Simulation summary

1. LiAuF6 (space group R-3), (10-10) surface, 4.3 Å film: HSE06@PBE electron affinity χ 6.95 eV
2. MgS2 (space group R-3m), (11-20) surface, 3.9 Å film: DFT (r2SCAN) electron affinity χ 3.74 eV
3. BiSbSe3 (space group #160), sheet, 2 layers: RPBE+D3 (remark: doubtful) electron affinity χ 4.88 eV
4. villiaumite (NaF), (001) facet, 4.5 Å film: r²SCAN+D3(BJ) electron affinity χ 0.61 eV
5. ordered Sn0.5Ge0.5O2 (space group #109), (110) facet, 9.4 Å film: HSE06@PBE electron affinity χ 6.28 eV
6. MoS2, sheet: hybrid DFT (HSE06) electron affinity χ 3.92 eV
7. ZnGeN2 (space group R3m), (11-20) surface, 8.1 Å film: DFT-PBE electron affinity χ 5.06 eV
8. ordered Cs0.5Rb0.5CuO2 (space group #38), (010) facet, 5.1 Å film: DFT-PBEsol electron affinity χ 2.07 eV
9. CdSnS2 (space group #160), sheet, 3 layers: PBE+D3(BJ) (remark: doubtful) electron affinity χ 4.47 eV
10. In2GaP3 (space group Imm2), (010) surface, 18.2 Å film: HSE06@PBE electron affinity χ 3.75 eV
11. Bi3SbTe6 (space group Pm), sheet, 2 layers: DFT (LDA) electron affinity χ 4.71 eV
12. ordered InSe0.5S0.5 (space group #164), sheet, 1 layer: hybrid DFT (HSE06) (remark: doubtful) electron affinity χ 4.29 eV